Within Boltzmann equation in r2SCAN+rVV10, InSc3S6 (R3) is found to have a relative coherence contribution to the lattice thermal conductivity at 300 K (dispersion-corrected r2SCAN) of 9.18 %, a r2SCAN Boltzmann-transport lattice thermal conductivity anisotropy (highest/lowest direction) at 300 K of 1.16, a lowest principal lattice thermal conductivity at 300 K from the phonon Boltzmann equation with r2SCAN force constants of 2.94 W/(m·K), a mean relative phonon linewidth at 300 K (dispersion-corrected r2SCAN) of 2.2 % and an average lattice thermal conductivity at 300 K from the Boltzmann transport equation with r2SCAN of 3.10 W/(m·K).
ordered Hg0.25Cd0.75Te (P-43m) was studied in Boltzmann equation in r2SCAN+rVV10, where its relative coherence contribution to the lattice thermal conductivity at 300 K (dispersion-corrected r2SCAN) equals 7.43 %, its r2SCAN Boltzmann-transport lattice thermal conductivity anisotropy (highest/lowest direction) at 300 K equals 1.00, its lowest principal lattice thermal conductivity at 300 K from the phonon Boltzmann equation with r2SCAN force constants equals 1.31 W/(m·K), its mean relative phonon linewidth at 300 K (dispersion-corrected r2SCAN) equals 4.0 % and its average lattice thermal conductivity at 300 K from the Boltzmann transport equation with r2SCAN equals 1.31 W/(m·K).
Within Boltzmann equation in r2SCAN+rVV10, Ga2CuAgTe2Se2 (C2) is found to have a relative coherence contribution to the lattice thermal conductivity at 300 K (dispersion-corrected r2SCAN) of 4.47 %, a r2SCAN Boltzmann-transport lattice thermal conductivity anisotropy (highest/lowest direction) at 300 K of 1.31, a lowest principal lattice thermal conductivity at 300 K from the phonon Boltzmann equation with r2SCAN force constants of 1.92 W/(m·K), a mean relative phonon linewidth at 300 K (dispersion-corrected r2SCAN) of 3.0 % and an average lattice thermal conductivity at 300 K from the Boltzmann transport equation with r2SCAN of 2.21 W/(m·K).
Ga2AgAsTe2 (I-4m2) was studied in Boltzmann equation in r2SCAN+rVV10, where its relative coherence contribution to the lattice thermal conductivity at 300 K (dispersion-corrected r2SCAN) equals 3.26 %, its r2SCAN Boltzmann-transport lattice thermal conductivity anisotropy (highest/lowest direction) at 300 K equals 2.58, its lowest principal lattice thermal conductivity at 300 K from the phonon Boltzmann equation with r2SCAN force constants equals 1.18 W/(m·K), its mean relative phonon linewidth at 300 K (dispersion-corrected r2SCAN) equals 2.6 % and its average lattice thermal conductivity at 300 K from the Boltzmann transport equation with r2SCAN equals 2.43 W/(m·K).
HgCu2SiTe2S2 (C2) was studied in Boltzmann equation in r2SCAN+rVV10, where its relative coherence contribution to the lattice thermal conductivity at 300 K (dispersion-corrected r2SCAN) equals 4.64 %, its r2SCAN Boltzmann-transport lattice thermal conductivity anisotropy (highest/lowest direction) at 300 K equals 1.47, its lowest principal lattice thermal conductivity at 300 K from the phonon Boltzmann equation with r2SCAN force constants equals 1.16 W/(m·K), its mean relative phonon linewidth at 300 K (dispersion-corrected r2SCAN) equals 2.9 % and its average lattice thermal conductivity at 300 K from the Boltzmann transport equation with r2SCAN equals 1.47 W/(m·K).
Within Boltzmann equation in r2SCAN+rVV10, Mn3LiI8 (R-3m) is found to have a relative coherence contribution to the lattice thermal conductivity at 300 K (dispersion-corrected r2SCAN) of 11.31 % and a mean relative phonon linewidth at 300 K (dispersion-corrected r2SCAN) of 6.9 %.
Within Boltzmann equation in r2SCAN+rVV10, HgCu2SiSe3S (Cm) is found to have a relative coherence contribution to the lattice thermal conductivity at 300 K (dispersion-corrected r2SCAN) of 8.44 %, a r2SCAN Boltzmann-transport lattice thermal conductivity anisotropy (highest/lowest direction) at 300 K of 1.47, a lowest principal lattice thermal conductivity at 300 K from the phonon Boltzmann equation with r2SCAN force constants of 0.96 W/(m·K), a mean relative phonon linewidth at 300 K (dispersion-corrected r2SCAN) of 4.0 % and an average lattice thermal conductivity at 300 K from the Boltzmann transport equation with r2SCAN of 1.24 W/(m·K).
HgAg2SiTe4 (I-42m) was studied in Boltzmann equation in r2SCAN+rVV10, where its relative coherence contribution to the lattice thermal conductivity at 300 K (dispersion-corrected r2SCAN) equals 21.75 %, its r2SCAN Boltzmann-transport lattice thermal conductivity anisotropy (highest/lowest direction) at 300 K equals 1.33, its lowest principal lattice thermal conductivity at 300 K from the phonon Boltzmann equation with r2SCAN force constants equals 0.38 W/(m·K), its mean relative phonon linewidth at 300 K (dispersion-corrected r2SCAN) equals 7.0 % and its average lattice thermal conductivity at 300 K from the Boltzmann transport equation with r2SCAN equals 0.47 W/(m·K).
Within Boltzmann equation in r2SCAN+rVV10, CuLaTeS (P21/c) is found to have a relative coherence contribution to the lattice thermal conductivity at 300 K (dispersion-corrected r2SCAN) of 6.78 %, a r2SCAN Boltzmann-transport lattice thermal conductivity anisotropy (highest/lowest direction) at 300 K of 1.59, a lowest principal lattice thermal conductivity at 300 K from the phonon Boltzmann equation with r2SCAN force constants of 1.63 W/(m·K), a mean relative phonon linewidth at 300 K (dispersion-corrected r2SCAN) of 2.0 % and an average lattice thermal conductivity at 300 K from the Boltzmann transport equation with r2SCAN of 2.04 W/(m·K).
ordered CuGaTe0.5Se1.5 (C2) was studied in Boltzmann equation in r2SCAN+rVV10, where its relative coherence contribution to the lattice thermal conductivity at 300 K (dispersion-corrected r2SCAN) equals 1.33 %, its r2SCAN Boltzmann-transport lattice thermal conductivity anisotropy (highest/lowest direction) at 300 K equals 1.16, its lowest principal lattice thermal conductivity at 300 K from the phonon Boltzmann equation with r2SCAN force constants equals 7.06 W/(m·K), its mean relative phonon linewidth at 300 K (dispersion-corrected r2SCAN) equals 1.7 % and its average lattice thermal conductivity at 300 K from the Boltzmann transport equation with r2SCAN equals 7.74 W/(m·K).
InAgTeSe (I212121) was studied in Boltzmann equation in r2SCAN+rVV10, where its relative coherence contribution to the lattice thermal conductivity at 300 K (dispersion-corrected r2SCAN) equals 15.01 %, its r2SCAN Boltzmann-transport lattice thermal conductivity anisotropy (highest/lowest direction) at 300 K equals 1.25, its lowest principal lattice thermal conductivity at 300 K from the phonon Boltzmann equation with r2SCAN force constants equals 0.63 W/(m·K), its mean relative phonon linewidth at 300 K (dispersion-corrected r2SCAN) equals 6.5 % and its average lattice thermal conductivity at 300 K from the Boltzmann transport equation with r2SCAN equals 0.71 W/(m·K).
Within Boltzmann equation in r2SCAN+rVV10, In5GeSb3Te (P1) is found to have a relative coherence contribution to the lattice thermal conductivity at 300 K (dispersion-corrected r2SCAN) of 1.64 %, a r2SCAN Boltzmann-transport lattice thermal conductivity anisotropy (highest/lowest direction) at 300 K of 1.07, a lowest principal lattice thermal conductivity at 300 K from the phonon Boltzmann equation with r2SCAN force constants of 5.60 W/(m·K), a mean relative phonon linewidth at 300 K (dispersion-corrected r2SCAN) of 1.4 % and an average lattice thermal conductivity at 300 K from the Boltzmann transport equation with r2SCAN of 5.79 W/(m·K).
Within Boltzmann equation in r2SCAN+rVV10, InZnAgSe3 (Cm) is found to have a relative coherence contribution to the lattice thermal conductivity at 300 K (dispersion-corrected r2SCAN) of 7.70 %, a r2SCAN Boltzmann-transport lattice thermal conductivity anisotropy (highest/lowest direction) at 300 K of 1.26, a lowest principal lattice thermal conductivity at 300 K from the phonon Boltzmann equation with r2SCAN force constants of 1.26 W/(m·K), a mean relative phonon linewidth at 300 K (dispersion-corrected r2SCAN) of 4.6 % and an average lattice thermal conductivity at 300 K from the Boltzmann transport equation with r2SCAN of 1.38 W/(m·K).
Within Boltzmann equation in r2SCAN+rVV10, Ga5GeAs3Te (P1) is found to have a relative coherence contribution to the lattice thermal conductivity at 300 K (dispersion-corrected r2SCAN) of 0.69 %, a r2SCAN Boltzmann-transport lattice thermal conductivity anisotropy (highest/lowest direction) at 300 K of 1.05, a lowest principal lattice thermal conductivity at 300 K from the phonon Boltzmann equation with r2SCAN force constants of 15.70 W/(m·K), a mean relative phonon linewidth at 300 K (dispersion-corrected r2SCAN) of 0.7 % and an average lattice thermal conductivity at 300 K from the Boltzmann transport equation with r2SCAN of 16.14 W/(m·K).
Within Boltzmann equation in r2SCAN+rVV10, Rb2SiAs2 (Ibam) is found to have a relative coherence contribution to the lattice thermal conductivity at 300 K (dispersion-corrected r2SCAN) of 6.96 %, a r2SCAN Boltzmann-transport lattice thermal conductivity anisotropy (highest/lowest direction) at 300 K of 3.24, a lowest principal lattice thermal conductivity at 300 K from the phonon Boltzmann equation with r2SCAN force constants of 0.80 W/(m·K), a mean relative phonon linewidth at 300 K (dispersion-corrected r2SCAN) of 2.6 % and an average lattice thermal conductivity at 300 K from the Boltzmann transport equation with r2SCAN of 1.46 W/(m·K).
Within Boltzmann equation in r2SCAN+rVV10, Cs2GeSe3 (C2/m) is found to have a relative coherence contribution to the lattice thermal conductivity at 300 K (dispersion-corrected r2SCAN) of 24.33 %, a r2SCAN Boltzmann-transport lattice thermal conductivity anisotropy (highest/lowest direction) at 300 K of 2.29, a lowest principal lattice thermal conductivity at 300 K from the phonon Boltzmann equation with r2SCAN force constants of 0.28 W/(m·K), a mean relative phonon linewidth at 300 K (dispersion-corrected r2SCAN) of 6.2 % and an average lattice thermal conductivity at 300 K from the Boltzmann transport equation with r2SCAN of 0.45 W/(m·K).
Within Boltzmann equation in r2SCAN+rVV10, InZnAgTe3 (Cm) is found to have a relative coherence contribution to the lattice thermal conductivity at 300 K (dispersion-corrected r2SCAN) of 2.86 %, a r2SCAN Boltzmann-transport lattice thermal conductivity anisotropy (highest/lowest direction) at 300 K of 1.25, a lowest principal lattice thermal conductivity at 300 K from the phonon Boltzmann equation with r2SCAN force constants of 2.16 W/(m·K), a mean relative phonon linewidth at 300 K (dispersion-corrected r2SCAN) of 2.9 % and an average lattice thermal conductivity at 300 K from the Boltzmann transport equation with r2SCAN of 2.40 W/(m·K).
ThCu2Ba2Se5 (C2/m) was studied in Boltzmann equation in r2SCAN+rVV10, where its relative coherence contribution to the lattice thermal conductivity at 300 K (dispersion-corrected r2SCAN) equals 6.42 %, its r2SCAN Boltzmann-transport lattice thermal conductivity anisotropy (highest/lowest direction) at 300 K equals 1.76, its lowest principal lattice thermal conductivity at 300 K from the phonon Boltzmann equation with r2SCAN force constants equals 1.45 W/(m·K), its mean relative phonon linewidth at 300 K (dispersion-corrected r2SCAN) equals 2.6 % and its average lattice thermal conductivity at 300 K from the Boltzmann transport equation with r2SCAN equals 1.84 W/(m·K).